Computed values

At the PBEsol level, magnesium mercury zinc telluride (MgHg<sub>2</sub>Zn<sub>2</sub>Te<sub>5</sub>) (No. 160) (at the lattice parameters of CdHg<sub>2</sub>Zn<sub>2</sub>Te<sub>5</sub>) shows a theoretical band gap of 0.22 eV.
At the r²SCAN level, lanthanum lead oxide (La<sub>3</sub>PbO<sub>2</sub>) (No. 69) shows a volume of 23.9 Å³/atom.